When MgGaAl2 [P4/mmm] is calculated with r2SCAN, the modulus of elasticity in shear is 34.1 GPa, the Young's modulus is 87.6 GPa, the lateral contraction ratio ν is 0.28, the volumetric mass density is 3.57 g/cm^3, the bulk modulus of elasticity is 67.5 GPa and the elastic anisotropy (universal index) is 0.02.
When RbCdAuS2 [Pcca] is calculated with r2SCAN+rVV10, the modulus of elasticity in shear is 8.8 GPa, the Young's modulus is 23.5 GPa, the lateral contraction ratio ν is 0.34, the volumetric mass density is 5.73 g/cm^3, the bulk modulus of elasticity is 24.0 GPa and the elastic anisotropy (universal index) is 1.5.
When Zn4O(AsO4)2 [P21/c] is calculated with r2SCAN, the modulus of elasticity in shear is 40.3 GPa, the Young's modulus is 107 GPa, the lateral contraction ratio ν is 0.33, the volumetric mass density is 5.15 g/cm^3, the bulk modulus of elasticity is 104 GPa and the elastic anisotropy (universal index) is 0.37.
When CsSb(PO4)2 [P-3] is calculated with r2SCAN, the modulus of elasticity in shear is 28.7 GPa, the Young's modulus is 66.8 GPa, the lateral contraction ratio ν is 0.16, the volumetric mass density is 3.91 g/cm^3, the bulk modulus of elasticity is 30.9 GPa and the elastic anisotropy (universal index) is 1.1.
When La4CuIn12 [Im-3m] is calculated with r2SCAN, the modulus of elasticity in shear is 31.6 GPa, the Young's modulus is 80.3 GPa, the lateral contraction ratio ν is 0.27, the volumetric mass density is 7.51 g/cm^3, the bulk modulus of elasticity is 58.9 GPa and the elastic anisotropy (universal index) is 0.01.
When Mg8Ir2In [C2/m] is calculated with r2SCAN, the modulus of elasticity in shear is 19.0 GPa, the Young's modulus is 50.2 GPa, the lateral contraction ratio ν is 0.32, the volumetric mass density is 5.00 g/cm^3, the bulk modulus of elasticity is 46.6 GPa and the elastic anisotropy (universal index) is 3.3.
When NiPd9In2 [P4/mmm] is calculated with r2SCAN, the modulus of elasticity in shear is 46.3 GPa, the Young's modulus is 127 GPa, the lateral contraction ratio ν is 0.37, the volumetric mass density is 11.3 g/cm^3, the bulk modulus of elasticity is 168 GPa and the elastic anisotropy (universal index) is 2.0.
We ran r2SCAN on TaRh3Ga2 [P4/mmm] and found that its modulus of elasticity in shear is 105 GPa, its Young's modulus is 275 GPa, its lateral contraction ratio ν is 0.30, its volumetric mass density is 12.3 g/cm^3, its bulk modulus of elasticity is 233 GPa and its elastic anisotropy (universal index) is 0.12.